Task: estimate the DFT-HSE06 result for an isolated Sn impurity in HfO$_2$ at Δμ(O) = −2 eV.
Answer: trap depth of the first electron 0.812 eV, optical depth of the first trapped electron 2.05 eV, effective U -0.352 eV and binding energy E$_b$ 0.000 eV